cubic NbCo₂ (Fd3̄m), Au substituting for Nb, 1 of 8 replaced by DFT-r2SCAN => spin polarization near the Fermi level -16.52 %, maximum local spin moment 1.871 μ_B
Cr2CoGe (F-43m), (110) surface, 4.0 Å film by DFT-PBEsol (remark: doubtful: the result may have an error that comes from the set-up or the analysis) => spin polarization near the Fermi level -30.91 %
FeRh2Al8 (Immm), (001) surface, 10.7 Å film by DFT-PBEsol (remark: not the ground state) => spin polarization near the Fermi level 7.80 %, maximum local spin moment 0.781 μ_B
cubic Sr₃LaFe₄O₁₂ (Im3̄m), neutral antisite La on the Sr sublattice, supercell of 40 atoms by DFT-r2SCAN (remark: doubtful) => spin polarization near the Fermi level -4.72 %
trigonal Co₇Ge₃Si (P3m1), Sb substituting for Ge (8-fold site), dopant: Sb, 16.7% by DFT-PBEsol (remark: doubtful) => spin polarization near the Fermi level -17.04 %, net spin magnetic moment per cell 3.541 μ_B
Fe5Co4Pd (P4/m), (101) surface, 10.4 Å film by DFT-HSE06 (remark: doubtful) => spin polarization near the Fermi level 64.98 %
tetragonal MnPd₃Ga₂ (P4/mmm), (110) surface plane, thickness t = 6.6 Å by DFT-r2SCAN => spin polarization near the Fermi level -9.57 %, maximum local spin moment 4.412 μ_B
Ca2CuFeO3S, (100) film, about 8 Å thick, with Co for the outermost Fe by DFT-HSE06 => spin polarization near the Fermi level 36.34 %, maximum local spin moment 3.861 μ_B
trigonal FeCo₃Pd₂ (P3m1), (112̄0) surface plane, thickness t = 3.9 Å by DFT (LDA) (remark: doubtful) => spin polarization near the Fermi level -71.91 %
1T-SiTe2 (P-3m1), Mn substituting for Si, 1 in 9 by DFT-HSE06 => spin polarization near the Fermi level 5.04 %, maximum local spin moment 3.826 μ_B
monoclinic LaMnOTe₂ (C2/m), I substituting for Te (3-fold site), 1 of 12 replaced by DFT-PBEsol (remark: not the ground state; doubtful: the average over energy may be far from the value at the Fermi level itself, and can even change the other way) => spin polarization near the Fermi level 2.80 %
tetragonal IrCo₂Al (P4/mmm), (110) surface plane, thickness t = 7.4 Å by DFT (LDA) => spin polarization near the Fermi level -13.17 %, maximum local spin moment 0.707 μ_B